According to rVV10, W2MoVTe8 (space group Imm2) has a mean density of states in a window of roughly ±0.4 eV centred on EF of 0.414 states/eV per atom, a spin polarization near the Fermi level of -11.58 % and a maximum local spin moment of 0.731 Bohr magnetons.

At the DFT (r2SCAN) level, a V_Fe× center (site 2 of 3) in Ta2NbFe9 (space group R-3m) (36 atoms per supercell) shows a mean density of states in a window of roughly ±0.4 eV centred on EF of 0.815 states/eV per atom, a spin polarization near the Fermi level of -0.25 %, a cell spin magnetic moment of 51.31 Bohr magnetons and a maximum local spin moment of 2.634 Bohr magnetons.